Simulation summary

According to r²SCAN+rVV10, the (001) surface plane of zirconium gold antimonide (Zr2AuSb4) in P-4m2, tetragonal has a surface energy of 0.6 J/m2. At the G₀W₀@r²SCAN, with the vacuum from r²SCAN level, the BaSr2MgSi2O8(01-11) surface in P-3m1, trigonal (remark: about 2.3 eV more on a face of like energy) shows a G0W0 electron affinity of the most stable surface of -2.02 eV and an E_vac − E_VBM (G0W0, lowest-energy surface) of 5.83 eV. According to r²SCAN+U, K3Cr(O2)4 in I-42m, tetragonal has an elastic shear modulus of 21 GPa and a Young's modulus (Y) of 53 GPa. According to HSE, ScAsTe in Pnma, orthorhombic has a calculated bandgap energy of 0.5 eV. According to r²SCAN, intermetallic LiLaBi2 in P4/nmm, tetragonal has a compression modulus of 43 GPa. According to r²SCAN, Sr15Cu8MgIr8O48 in P1, triclinic has a max. atomic moment of 1.09 μ_B, a magnetization of 0.00 T and an energy by which FM order is favored over the best competing order of -32 meV per magnetic atom. At the r²SCAN+U+rVV10 level, nickel vanadium oxide (Ni7VO16) in P-3m1, trigonal (remark: the magnetic order is undecided) shows a net magnetization of 0.0 μB/atom. According to r²SCAN+rVV10, PdPS in Pbcn, orthorhombic has a volume per atom of 18 A^3/atom. At the r²SCAN level, the (10-1) surface of InV3O9 in C2/c shows a surface energy of 0.7 J/m2. According to r²SCAN, Ag2SnTe3 in Cc has a ρ_calc of 5.91 g/cm3, a decomposition energy ΔE_d (compound minus competing phases) of -3 meV/atom and an atomisation energy per atom of 2.80 eV per atom. According to r²SCAN, strontium erbium scandium oxide (Sr16ErSc15O40) in Cm, monoclinic (remark: 4f levels left out) has a calculated bandgap energy of 4.2 eV. According to r²SCAN+U, the inverse spinel NiAl2O4(103) surface in Imma, orthorhombic (remark: may be polar) has a surface energy of 1.8 J/m2.